Computed values

At the PBE level, BiPb (P4/mmm) (biaxially strained by -1% in the (110) plane) (remark: doubtful) shows an elastic strain energy of 0.516 meV per atom. At the MACE-MPA-0 (machine-learned potential) level, Bi4O4TeSe (Cmmm) (-1% uniaxial strain along [010]) shows an elastic strain energy of 0.530 meV per atom and a uniaxial normal stress (compression negative) of -0.861 GPa. At the Tersoff (force field) level, ordered Ge<sub>0.25</sub>Si<sub>0.75</sub> (Fmm2) (uniaxial strain ∥ [001]: -1%) shows an elastic strain energy of 0.423 meV per atom and a uniaxial normal stress (compression negative) of -0.615 GPa. According to MEAM (force field), Ni<sub>3</sub>Mn (Pm-3m) (biaxially strained by -0.8% in the (110) plane) has an elastic strain energy of 1.377 meV per atom and an average in-plane stress (σ<sub>xx</sub> + σ<sub>yy</sub>)/2 (tensile > 0) of -2.457 GPa. According to PBE, ordered Ta<sub>0.5</sub>Nb<sub>0.5</sub>Fe<sub>2</sub>In (R-3m) (biaxially strained by +1.2% in the (0001) plane) has an elastic strain energy of 4.448 meV per atom and an average in-plane stress (σ<sub>xx</sub> + σ<sub>yy</sub>)/2 (tensile > 0) of 4.367 GPa. According to PBEsol, a nanosheet of ordered Zr<sub>0.5</sub>Ti<sub>0.5</sub>Te<sub>2</sub> (+2.4% in-plane biaxial strain) has an elastic strain energy of 7.800 meV per atom and an average in-plane stress (tensile positive) of 1.097 N/m. According to SevenNet-0 (machine-learned potential), silver(I) bromide (F-43m) (+1.5% biaxial strain parallel to (001), zero out-of-plane strain) has an elastic strain energy of 2.655 meV per atom and an average in-plane stress (σ<sub>xx</sub> + σ<sub>yy</sub>)/2 (tensile > 0) of 0.876 GPa. At the PET-OMat-S (machine-learned potential) level, 15R-zinc sulphide (uniaxial strain ∥ [11-20]: -2.4%) shows an elastic strain energy of 3.407 meV per atom and a uniaxial normal stress (compression negative) of -2.284 GPa. According to SevenNet-0 (machine-learned potential), Cu<sub>3</sub>Co (Cmmm) (uniaxial strain ∥ [100]: +1%) has an elastic strain energy of 0.413 meV per atom and a uniaxial normal stress (compression negative) of 1.109 GPa. According to PBEsol, sellaite (magnesium fluoride) (biaxially strained by -3.6% in the (001) plane) has an elastic strain energy of 17.23 meV per atom and an average in-plane stress (σ<sub>xx</sub> + σ<sub>yy</sub>)/2 (tensile > 0) of -7.287 GPa. At the PBEsol level, Ni<sub>3</sub>Co<sub>3</sub>FeMn (R-3m) (biaxially strained by +1.5% in the (0001) plane) (remark: doubtful) shows an elastic strain energy of 6.461 meV per atom. At the PBE level, AlGaInScS<sub>6</sub> (R3) (biaxially strained by -1% in the (11-20) plane) shows an elastic strain energy of 1.749 meV per atom and an average in-plane stress (σ<sub>xx</sub> + σ<sub>yy</sub>)/2 (tensile > 0) of -1.312 GPa. At the PET-OMAD-S (machine-learned potential) level, A15 PtNb<sub>3</sub> (Pm-3n) (biaxially strained by -3% in the (111) plane) shows an elastic strain energy of 25.30 meV per atom and an average in-plane stress (σ<sub>xx</sub> + σ<sub>yy</sub>)/2 (tensile > 0) of -8.262 GPa. According to rigid-ion Morse (force field), SnTiBa<sub>2</sub>O<sub>6</sub> (P4/mmm) (uniaxial strain ∥ [100]: +0.75%) has an elastic strain energy of 0.408 meV per atom and a uniaxial normal stress (compression negative) of 1.289 GPa. At the MACE-MPA-0 (machine-learned potential) level, yttrium niobate (I-4m2) (biaxially strained by +1.2% in the (100) plane) shows an elastic strain energy of 3.144 meV per atom and an average in-plane stress (σ<sub>xx</sub> + σ<sub>yy</sub>)/2 (tensile > 0) of 2.662 GPa. At the MACE-MPA-0 (machine-learned potential) level, hexagonal NiMg<sub>2</sub> (biaxially strained by +1% in the (11-20) plane) shows an elastic strain energy of 1.274 meV per atom and an average in-plane stress (σ<sub>xx</sub> + σ<sub>yy</sub>)/2 (tensile > 0) of 1.165 GPa. According to MACE-MPA-0 (machine-learned potential), orthorhombic tridymite (silicon dioxide) (C222<sub>1</sub>) (uniaxial strain ∥ [100]: -0.5%) has an elastic strain energy of 0.084 meV per atom and a uniaxial normal stress (compression negative) of -0.327 GPa. At the PET-OMAD-S (machine-learned potential) level, ordered Ga<sub>0.75</sub>Al<sub>0.25</sub>As (Pm) (biaxially strained by -1% in the (001) plane) shows an elastic strain energy of 2.193 meV per atom and an average in-plane stress (σ<sub>xx</sub> + σ<sub>yy</sub>)/2 (tensile > 0) of -1.558 GPa. At the PBE level, AgCd2AlS4 (Pmn21) (+3% biaxial strain in the (001) plane) (remark: doubtful: it includes the strain energy of another functional's geometry) shows an elastic strain energy of -4.779 meV per atom. At the PET-OMat-S (machine-learned potential) level, WTiO<sub>5</sub> (Pmc2<sub>1</sub>) (+2.25% shear, axes [001] and [010]) shows an elastic strain energy of 0.515 meV per atom and a σ<sub>shear</sub> of 0.478 GPa. According to PBEsol, Suzuki phase MgLi<sub>6</sub>F<sub>8</sub> (+2% biaxial strain parallel to (110), zero out-of-plane strain) has an elastic strain energy of 3.027 meV per atom and an average in-plane stress (σ<sub>xx</sub> + σ<sub>yy</sub>)/2 (tensile > 0) of 2.615 GPa. At the optB88-vdW level, ordered Ta<sub>0.5</sub>Nb<sub>0.5</sub>Ru (P4/mmm) (+1.6% biaxial strain parallel to (001), zero out-of-plane strain) (remark: doubtful) shows an elastic strain energy of 13.22 meV per atom. According to rigid-ion Morse (force field), ordered Sn<sub>0.75</sub>Ge<sub>0.25</sub>O<sub>2</sub> (Immm) (uniaxial strain ∥ [010]: +0.75%) has an elastic strain energy of 0.694 meV per atom and a uniaxial normal stress (compression negative) of 2.603 GPa. At the GFN1-xTB (tight binding) level, 2H-silicon carbide (uniaxial strain ∥ [0001]: +0.5%) shows an elastic strain energy of 0.385 meV per atom and a uniaxial normal stress (compression negative) of 2.185 GPa. At the MACE-MPA-0+D3(BJ) (machine-learned potential) level, ordered Hf<sub>0.5</sub>Zr<sub>0.5</sub>SSe (P-3m1) (uniaxial strain ∥ [1-100]: +1%) shows an elastic strain energy of 0.865 meV per atom and a uniaxial normal stress (compression negative) of 1.171 GPa. At the PBEsol level, orthorhombic-I HfO2 (Pbca) (-0.8% biaxial strain in the (100) plane) shows an elastic strain energy of 1.427 meV per atom and an average in-plane stress (σ<sub>xx</sub> + σ<sub>yy</sub>)/2 (tensile > 0) of -2.180 GPa. According to PBEsol, TaFeSr<sub>2</sub>O<sub>6</sub> (P4/mmm) (uniaxial strain ∥ [100]: +0.8%) (remark: doubtful) has an elastic strain energy of 0.734 meV per atom and a uniaxial normal stress (compression negative) of 2.376 GPa. According to vdW-DF-C09, Tl4Ga4SSe7 (Pm) (+3% biaxial strain in the (001) plane, other dimensions held) has an elastic strain energy of 12.57 meV per atom and an average in-plane stress (σ<sub>xx</sub> + σ<sub>yy</sub>)/2 (tensile > 0) of 2.238 GPa. At the MACE-MPA-0+D3(BJ) (machine-learned potential) level, ZrSiO4 (P4/nbm) (+3% shear strain between [100] and [001]) shows an elastic strain energy of 2.593 meV per atom and a σ<sub>shear</sub> of 2.782 GPa. At the PET-OMat-S+D3(BJ) (machine-learned potential) level, InSbNi<sub>2</sub>O<sub>6</sub> (R3) (biaxially strained by -3% in the (0001) plane) shows an elastic strain energy of 20.07 meV per atom and an average in-plane stress (σ<sub>xx</sub> + σ<sub>yy</sub>)/2 (tensile > 0) of -9.747 GPa. According to RPBE, Na3OI (Pm-3m) (-2.4% biaxial strain in the (001) plane) has an elastic strain energy of 4.532 meV per atom and an average in-plane stress (σ<sub>xx</sub> + σ<sub>yy</sub>)/2 (tensile > 0) of -1.366 GPa. According to SevenNet-l3i5 (machine-learned potential), KMo2AgC2 (P-6m2) (-1.5% uniaxial strain along [0001]) has an elastic strain energy of 1.722 meV per atom and a uniaxial normal stress (compression negative) of -2.272 GPa.